Al10Ru2Y (Cmcm, orthorhombic) was studied in r2SCAN, where its compression modulus equals 124 GPa.